Calculated properties

With DFT-LDA, we obtain for K2AlTlTe4 (I-42m) a formation energy of -0.69 eV/atom.

Calculations on SrAuO2 (C2/m) with TM yield a formation energy of -1.58 eV/atom.

Calculations on HfSnSe2Te2 (P-3m1) with r²SCAN-L (remark: doubtful: it includes the strain energy of another functional's geometry) yield a formation energy of -0.67 eV/atom.

With PBEsol+D3(BJ), we obtain for BaCaOS (P63mc) a formation energy of -2.63 eV/atom.

Calculations on Nb3MoRu2 (Cmmm) with SOGGA yield a formation energy of -0.22 eV/atom.

With RPA@r²SCAN, we obtain for Mg2PdO4 (Cmmm) a formation energy of -1.96 eV/atom.

Calculations on Pd5Cd (P4/mmm) with PET-OMat-S (machine-learned potential) yield a formation energy of -0.13 eV/atom.

With DFT (PBEsol), we obtain for InAl2Sb3 (Imm2) a formation energy of -0.10 eV/atom.

Calculations on Na2CaGeCl6 (R3) with PET-OMAD-S (machine-learned potential) yield a formation energy of -1.70 eV/atom.

With MS0, we obtain for Ag2PbBr4 (C2/m) a formation energy of -0.63 eV/atom.

Calculations on half-Heusler VCoSn with HSE06 hybrid DFT yield a formation energy of 0.00 eV/atom.

Calculations on MoWNi8 (P4/m) with DFT (PBEsol) yield a formation energy of -0.12 eV/atom.

With PET-OMAD-S (machine-learned potential), we obtain for TaRh (Pmma) a formation energy of -0.47 eV/atom.

Calculations on Pd2AlGaTe8 (P-1) with SG4 yield a formation energy of -0.30 eV/atom.

Calculations on BaPdGeSi2 (I4mm) with DFT (PBEsol) yield a formation energy of -0.60 eV/atom.

Calculations on Ba2AuAs (R-3m) with DFT-LDA (remark: doubtful: it includes the strain energy of another functional's geometry) yield a formation energy of -0.82 eV/atom.

With r²SCAN+D3(BJ)-ATM, we obtain for La2YC3O9F3 (Amm2) a formation energy of -2.95 eV/atom.

With vdW-DF-cx, we obtain for Ca3YLu2Co6 (Cmmm) (remark: doubtful: it includes the strain energy of another functional's geometry) a formation energy of 0.17 eV/atom.

Calculations on SiGe9 (R3m) with DFT (PBEsol) yield a formation energy of 0.01 eV/atom.

Calculations on YNiSi2 (R-3m) with r²SCAN+rVV10 (remark: doubtful: it includes the strain energy of another functional's geometry) yield a formation energy of -0.83 eV/atom.

With DFT (PBEsol), we obtain for Ca2CuInS4 (I-42m) a formation energy of -1.15 eV/atom.

Calculations on NaBeP (P-6m2) with PET-OMAD-S (machine-learned potential) yield a formation energy of -0.43 eV/atom.

With PET-OMAD-S (machine-learned potential), we obtain for In5Ga3P8 (R3m) a formation energy of -0.25 eV/atom.

With DFT (PBEsol), we obtain for RbGeSbI6 (P312) a formation energy of -0.78 eV/atom.